With HSE03, we obtain for a 2D sheet of palladium selenite (PdSeO₃) a CBM depth below vacuum of 3.89 eV.

With GGA-PBEsol, we obtain for the (110) surface of RuOsTe4 (space group P2/m) (9.6 Å film) a CBM depth below vacuum of 4.41 eV.

Calculations on the (100) surface of CdZn4SeTe4 (space group Imm2) (4.3 Å film) with HSE06 hybrid DFT yield a CBM depth below vacuum of 2.89 eV.

With HSE06 hybrid DFT, we obtain for a 2D sheet of triclinic BiGaSb₂Te₆ (space group P1) (2L) (remark: doubtful: this k-mesh is coarse for a metal) a CBM depth below vacuum of 4.47 eV.

Calculations on a (100) slab of orthorhombic potassium aurate (KAuO₂) (space group Cmcm) (film 4.3 angstroms in thickness) with HSE06 hybrid DFT yield a CBM depth below vacuum of 1.00 eV.

Calculations on a (100) slab of orthorhombic Al₂GaPSb₂ (space group Imm2) (film 6.3 angstroms in thickness) with vdW-DF2 yield a CBM depth below vacuum of 4.70 eV.

Calculations on the (100) surface of CsNaPtAs2 (space group Cmcm) (13.6 Å film) with AM05 yield a CBM depth below vacuum of 1.79 eV.

Calculations on a (010) slab of monoclinic Ba₃IrO₆ (space group C2/m) (film 9.0 angstroms in thickness) with HSE06 hybrid DFT (remark: not the ground state; doubtful: the cells may differ in a second way, such as a distortion that only some of them made, so their differences needn't come from the stated change) yield a CBM depth below vacuum of 3.83 eV.

With MS-PBEl, we obtain for a (112̄0) slab of trigonal C₃Si₅ (space group P3m1) (film 4.8 angstroms in thickness) a CBM depth below vacuum of 4.48 eV.

Calculations on the (11-20) surface of ScAg2InO4 (space group P-3m1) (8.1 Å film) with r2SCAN meta-GGA yield a CBM depth below vacuum of 3.81 eV.

Experiment gives CdS (P63mc) an electron affinity of 4.5 eV (approximate value). With DFT-LDA, we obtain for a (112̄0) slab of rhombohedral cadmium sulfide (CdS) (space group R3m) (film 8.2 angstroms in thickness) a CBM depth below vacuum of 4.60 eV.

Calculations on the (010) surface of InGaS2 (space group P21/m) (11.0 Å film) with DFT-LDA yield a CBM depth below vacuum of 3.82 eV.